First-principles data

r2SCAN+SOC run on Nb3WSi2C6 (P3m1), Sn substituting for Si (site 1 of 2), 1 in 6 finished: DOS within ~0.4 eV of EF = 0.388 states/eV per atom
PET-OMat-S (machine-learned potential) run on GaHfIr2 (Fmmm) finished: cell volume per atom = 15.9 Å³ per atom
r2SCAN meta-GGA run on AlPt3 (P4/mbm), Ag at the Pt position (site 2 of 3), 1 out of 24 finished: DOS within ~0.4 eV of EF = 0.469 states/eV per atom
r2SCAN meta-GGA run on MgZn7S4Se4 (P3m1), neutral S vacancy (site 1 of 4), 48-atom cell finished: calculated largest energy gap near the Fermi level = 1.788 eV, calculated E_gap (HOMO-LUMO) = 1.788 eV
DFT-LDA run on Ca3In3Zn8 (C2/m), Cd at the In position (8-fold site), 1 out of 6 finished: DOS within ~0.4 eV of EF = 0.397 states/eV per atom
HSE06 hybrid DFT run on dihafnium nitride (Hf2N) (Pnnm), (001)-oriented surface, film 4.8 angstroms in thickness (remark: doubtful: it includes the strain energy of another functional's geometry) finished: surface energy γ = 2.49 J/m^2
HSE06 hybrid DFT run on S4Se2SnW2 (P1) finished: calculated largest energy gap near the Fermi level = 0.820 eV, calculated E_gap (HOMO-LUMO) = 0.820 eV
rVV10 run on TiTaSn (I4/mmm) (remark: without LO-TO splitting) finished: highest optical phonon frequency at Γ = 251 cm^-1
HSE06+D3 run on Tl2O2ClBr (Pmm2) finished: lattice constant a = 3.728 Å, cell parameter along the b axis = 4.148 Å, c = 8.644 Å
HISS run on Rb4SSe (P4/mmm), (101)-oriented surface, film 13.5 angstroms in thickness finished: calculated minimum direct band gap = 2.844 eV
DFT (PBEsol) run on L12 Cu3Pd (Pm-3m), Zr at the Pd position, 1 out of 8 finished: DOS within ~0.4 eV of EF = 0.401 states/eV per atom
HSE06 hybrid DFT run on GeIr (Pnma), (100)-oriented surface, film 5.6 angstroms in thickness finished: calculated bandgap energy = 0.00 eV; vs measured: bulk GeIr (B13, MnP type, Pnma): band gap 0 eV (a metal, no gap)
DFT (PBEsol) run on CoH6LiNa2 (Fm-3m), (110)-oriented surface, film 4.9 angstroms in thickness finished: CBM depth below vacuum = 1.98 eV
MS-PBEl run on Sc2C (P-3m1), (10-10) surface, 5.7 Å film finished: DOS within ~0.2 eV of EF = 1.149 states/eV per atom
r2SCAN+rVV10 run on cinnabar-type cadmium telluride (P3_121), Ca at the Cd position, x_Ca = 16.7% finished: calculated largest energy gap near the Fermi level = 0.928 eV, calculated E_gap (HOMO-LUMO) = 0.928 eV; vs measured: undoped CdTe (phase not stated): band gap 1.5 eV (bulk crystal)
HSE06 hybrid DFT run on bismuth oxyselenide (Bi2O2Se) (I4/mmm) finished: calculated largest energy gap near the Fermi level = 1.105 eV, calculated E_gap (HOMO-LUMO) = 1.105 eV
HISS run on Ag8Y3 (C2/m), (100)-oriented surface, film 9.1 angstroms in thickness finished: vacuum work function = 3.63 eV
WC run on PdTa (P4/nmm), (100)-oriented surface, film 4.9 angstroms in thickness finished: calculated bandgap energy = 0.00 eV
DFT (PBEsol) run on CrNi7 (Fm-3m), Pd at the Ni position (next to 12 Ni), 1 out of 28 finished: substitution energy E_sub = 0.25 eV
r2SCAN meta-GGA run on In3N8Sc5 (P4mm) finished: heat of formation = -1.32 eV per atom
PET-MAD-S 1.6+D3(BJ) (machine-learned potential) run on Cd5Hg3Te8 (P-4), neutral Cd vacancy defect (site 1 of 4), 32-site supercell, all Δμ = 0 relative to the elemental phases finished: ΔEf = 2.18 eV
r2SCAN+SOC run on Ag5Al7Y (C2), Cd at the Al position (next to 6 Ag, 7 Al and 1 Y), 1 out of 14 finished: DOS within ~0.4 eV of EF = 0.240 states/eV per atom
r2SCAN meta-GGA run on HfMoZnZr (F-43m), (110)-oriented surface, film 4.7 angstroms in thickness finished: surface energy γ = 1.92 J/m^2
SCAN+rVV10 run on Ga3La2Pt4Si (C222), neutral Ga vacancy defect (5-fold site), 30-atom supercell finished: DOS within ~0.4 eV of EF = 0.475 states/eV per atom
rVV10 run on S8Se2Ta2W3 (P1), Sb at the Ta position (site 2 of 2), 1 out of 4 finished: substitution energy E_sub = 4.63 eV
BEEF-vdW run on Fe2La3O14Sb3 (R-3m) (remark: doubtful: it includes the strain energy of another functional's geometry) finished: heat of formation = -2.17 eV per atom
OFR2 run on Ba3Ge4In2 (C2/m) finished: DOS within ~0.2 eV of EF = 0.116 states/eV per atom
HSE06 hybrid DFT run on AgC2Rb (P4/mmm) finished: calculated minimum direct band gap = 3.850 eV
DFT-LDA run on AsNb2P (Cm), Hf at the Nb position (site 3 of 6), x_Hf = 16.7% finished: DOS within ~0.4 eV of EF = 0.509 states/eV per atom
AK13 run on AgGa2LiS4 (I-4) (remark: doubtful) finished: harmonic mean of the directional hole effective masses = 2.791 m_e
HSE06 hybrid DFT run on Cr2K2O8Sr (R-3m) finished: calculated bandgap energy = 4.45 eV
r2SCAN meta-GGA run on Al4B4CrMn3 (Cm) (remark: doubtful: it includes the strain energy of another functional's geometry) finished: heat of formation = -0.26 eV per atom